DFT results

Crystal, Space group, System, Method, Remark, Result
ordered Sn0.5Si0.5O2, Cc, uniaxially strained by -0.5% along [100], DFT-PBE, -, lattice constant a 12.19 Å; lattice constant b 9.028 Å; lattice constant c 5.120 Å; density 2.714 g/cm³; mean distance to the nearest neighbour 1.739 Å; shortest distance from Si to its first shell of neighbours 1.624 Å
Fe8CoNi3, P-3m1, -, SevenNet-0 (machine-learned potential), without LO-TO splitting, top optical phonon 383 cm⁻¹
ordered Sn0.5Ge0.5Pb3, P-42m, at 6 gigapascals, MACE-MPA-0 (machine-learned potential), -, volume 34 Å³ per atom
Cr1 K1 O2, C2/m, -, rSCAN, -, net moment 0.0 μB per atom
Al1 Ga1 O6 Ti2, R3, biaxially strained by +3% in the (0001) plane, vdW-DF-cx, -, density of states within about 0.2 eV of the Fermi level 0.464 states/eV per atom; spin polarisation near the Fermi level 98.94 %; largest spin moment on one atom 0.897 μB
ordered HgTe0.5S0.5, Fmmm, at 4 gigapascals, DFT-PBEsol, -, density of states within about 0.2 eV of the Fermi level 0.427 states/eV per atom
Cd6S5Se, P3m1, -, PBE+rVV10L, doubtful: it includes the strain energy of another functional's geometry, energy of formation -0.6 eV per atom
Bi2 Cl2 O1 Te1, P-4m2, -, SevenNet-l3i5 (machine-learned potential), without LO-TO splitting, top optical phonon 213 cm⁻¹